Simulation summary

According to LDA, In2Zn3GeO8 (Cm) has a hole mass (harmonic mean over directions) of 2.898 m_e. According to GGA-PBE, SnSi7 (P-43m) (remark: doubtful: the gap is so narrow that the bands may be inverted) has a hole mass (harmonic mean over directions) of 0.208 m_e. According to GGA-PBE, K2Ge2Se5 (P2_1/m) (+2.25% [001]/[010] shear strain) (remark: doubtful: the cell may not be fully relaxed) has a hole mass (harmonic mean over directions) of 2.428 m_e and an energy relative to the unstrained cell of 0.066 meV/atom. At the GGA-PBEsol level, ordered In0.25Ga0.25Al0.5Sb (P1) (P1-ordered, unlike-pair fraction 58%) shows a hole mass (harmonic mean over directions) of 0.087 m_e and an energy relative to the Cm order with 46% unlike pairs of -0.448 meV/atom. At the r²SCAN+rVV10 level, In3ScO6 (P-3m1) (remark: doubtful) shows a hole mass (harmonic mean over directions) of 2.278 m_e. At the GGA-PBEsol level, tetragonal perovskite TiBaO3 (remark: doubtful) shows a hole mass (harmonic mean over directions) of 1.153 m_e. According to LDA, GeSi2O6 (C2) (+1.2% uniaxial strain along [001]) (remark: doubtful) has a hole mass (harmonic mean over directions) of 3.687 m_e. At the GGA-PBEsol level, CoSbS (P2_13) (-2.4% biaxial strain parallel to (001)) shows a hole mass (harmonic mean over directions) of 0.444 m_e, an energy relative to the unstrained cell of 20.09 meV/atom and a mean in-plane stress, positive in tension of -8.720 GPa. According to GGA-PBE, NbLaO4 (I4_1/a) (+4.5% [110]/[001] shear strain) (remark: doubtful) has a hole mass (harmonic mean over directions) of 2.290 m_e. At the vdW-DF level, ordered SnS1.5Se0.5 (Imm2) (ε_[100] = +1.2%, uniaxial) (remark: doubtful) shows a hole mass (harmonic mean over directions) of 1.008 m_e. At the GGA-PBE level, ordered BaZr0.5Ti0.5O3 (P4/mmm) (remark: doubtful) shows a hole mass (harmonic mean over directions) of 1.158 m_e. According to optB88-vdW, GaBP2 (P-4m2) has a hole mass (harmonic mean over directions) of 0.247 m_e. At the GLLB-SC level, a nanosheet of SnPbI6 (both in-plane lattice constants changed by +4.8%) shows a hole mass (harmonic mean over directions) of 1.950 m_e. According to PBE+D3(BJ)-ATM, BaSrHf2O6 (P4/mmm) (+2% uniaxial strain along [010], other dimensions held) has a hole mass (harmonic mean over directions) of 1.330 m_e, an energy relative to the unstrained cell of 5.055 meV/atom and a uniaxial stress, positive in tension of 5.532 GPa. According to GGA-PBE, GeHf2O6 (C222) (remark: doubtful) has a hole mass (harmonic mean over directions) of 2.784 m_e. At the LAK level, TiZr2O6 (P-3m1) shows a hole mass (harmonic mean over directions) of 0.735 m_e.